Calculated properties

Compound	Symmetry	System	Functional	Remark	Result
C₄MnNS₅	C2/c, #15	pressure: 2 GPa	r2SCAN+rVV10	-	average volume per atom 19.1 Å3/atom
Ba2SrRuO6	Fm-3m	-	revTPSS	doubtful: it includes the strain energy of another functional's geometry	formation energy per atom -2.11 eV per atom
ScGa5B2N8	P3m1	-	TM	doubtful: the cell isn't fully relaxed	average electron effective mass 0.90 mₑ
intermetallic CoCu₇	Fm-3m, #225	-	DFT-PBEsol	not the ground state	net magnetization 0.12 μB/atom
LaW₂Si₂C	P4/mmm, #123	-	r2SCAN+rVV10	doubtful: it includes the strain energy of another functional's geometry	formation energy per atom -0.44 eV per atom
C₄H₄N₈O₂	P2₁/c, #14	-1.2% uniaxial deformation along [001]	rVV10	-	harmonic average of the effective mass of holes over crystal directions 2.853 mₑ
B₅PAs₂Sb₂	I-4m2, #119	-	rSCAN	-	formation energy per atom 0.09 eV per atom
intermetallic Nb₂TiMo	P4/mmm, #123	-	DFT (r2SCAN)	-	average volume per atom 17.1 Å3/atom
PtAuBi2	P-3m1	-	MS2	-	average volume per atom 23.7 Å3/atom
palladium silver copper sulfide PdAgCuS₄	Imma, #74	-	PBEsol+DMFT	-	highest long-lived on-site d-electron moment in the paramagnetic (PM) phase 0.012 Bohr magnetons; largest instantaneous d-electron local moment 0.958 Bohr magnetons; m*/m_band 1.003
C₂H₆Cl₅TaSe	Cmc2₁, #36	-	r2SCAN+D3(BJ)	-	harmonic average of the effective mass of holes over crystal directions 4.197 mₑ
zirconium molybdenum chromium carbide Zr₂Mo₂CrC₅	R3m, #160	-1% uniaxial deformation along [0001]	DFT (r2SCAN)	doubtful: the average over energy may be far from the value at the Fermi level itself, and can even change the other way	DOS within ~0.2 eV of EF 0.239 states/eV per atom